[PBEsol] ordered Cs1.5Rb0.5IrClBr5 (space group Pmm2): total magnetic moment per atom = 0.11 μB per atom
[r2SCAN] ordered ZnS0.5Se0.375Te0.125 (space group Pmm2), neutral antisite Se on the S sublattice (site 2 of 2), 32-atom host supercell: calculated max. energy gap near E_F = 1.474 eV, calculated HOMO-LUMO gap = 1.474 eV
[HSE06+BSE] ordered SnS0.5Se1.5 (space group Cm), two-dimensional structure, thickness 1 layer: electron–hole binding energy of the lowest direct excitonic state = 0.665 eV
[r2SCAN] WRuNiSi3 (space group R3m), (11-20) surface, 5.8 Å film: γ_surf = 1.97 J m⁻²
[MS-B86bl] Ca2PtAl3 (space group R-3m): average DOS within approximately ±0.4 eV of the Fermi level = 0.442 states/eV per atom
[sX-LDA] SrCa2O3 (space group P-3m1), (10-10) surface plane, 9.0-Å-thick slab: CBM depth below vacuum = 2.53 eV
[PBEsol] UCuAs2 (space group P4/nmm), (100) surface plane, 3.9-Å-thick slab: γ_surf = 1.27 J m⁻²
[PBEsol] Ba3MnSb2O6 (space group P-3m1): mean atomic volume = 16.7 Å³ per atom
[HSE06] SrGaP (space group Pnma), (100) surface plane, 10.8-Å-thick slab: calculated E_gap = 0.00 eV
[HSE06] Cu2ZnAsS4 (space group I-42m), Te-for-S substitution, on 1 of 16 sublattice sites (remark: doubtful: the cells may differ in a second way, such as a distortion that only some of them made, so their differences needn't come from the stated change): average DOS within approximately ±0.4 eV of the Fermi level = 0.205 states/eV per atom
[HSE06] ThPbI6 (space group P-31c), Br-for-I substitution, on 1 of 24 sublattice sites: lattice constant a = 7.791 Å, unit cell dimension c = 14.22 Å, mean distance between the dopant and its 2 nearest neighbours = 3.002 Å, relative change in mean atomic volume = -0.539 %
[HSE06] FeCo7 (space group P-6m2), (11-20) surface, 4.9 Å film (remark: doubtful): WF = 4.19 eV
[r2SCAN] TaMnRh6 (space group P4/mmm), Hf-for-Ta substitution, on 1 of 4 sublattice sites: energy of substitution = -0.37 eV
[r2SCAN] Fe3Pd13 (space group Amm2): lattice constant a = 7.691 Å, unit cell dimension b = 7.660 Å, unit cell dimension c = 7.910 Å
[SOGGA] Pd3Ni3GeSi5 (space group P4mm), Pt-for-Ni substitution (site 2 of 3), on 1 of 12 sublattice sites: average DOS within approximately ±0.4 eV of the Fermi level = 0.310 states/eV per atom
[BEEF-vdW] MnIr3 (space group I4/mmm), neutral interstitial N atom, supercell of 32 atoms, under iridium-rich conditions (remark: doubtful: it includes the strain energy of another functional's geometry): energy of formation = 2.79 eV